Simulation summary

Formula, Symmetry, System, Functional, Result
Heusler TiCo2Mn, No. 225, "+2.4% shear, axes [110] and [001]", PBE, density of states within about 0.2 eV of the Fermi level 0.487 states/eV per atom; mean Fermi velocity 2.960 10⁵ m/s; spin polarisation near the Fermi level 59.90 %; largest spin moment on one atom 3.115 μB; energy relative to the unstrained cell 2.361 meV/atom; shear stress 2.495 GPa
Cr3GeO8, No. 47, -, LDA, density of states within about 0.4 eV of the Fermi level 0.357 states/eV per atom; spin polarisation near the Fermi level 91.18 %; largest spin moment on one atom 2.034 μB
PdNiGe2, No. 11, "under biaxial strain of +3% in the (010) plane, other dimensions fixed", vdW-DF-cx, density of states within about 0.2 eV of the Fermi level 0.377 states/eV per atom
Bi2O2Se, No. 139, -, PET-MAD-S 1.6 (machine-learned potential), lowest optical phonon at the zone centre (negative if imaginary) 39.95 cm⁻¹